{"compound": "MgCdPbO4", "space_group": "Imma", "method": "MACE-MPA-0 (machine-learned potential)", "volume per atom [Å3/atom]": 14}
{"compound": "PtS2", "space_group": "P-3m1", "system": "sheet, 5 layers", "method": "PBE+D3(BJ)", "E_vac − E_CBM [eV]": 4.9}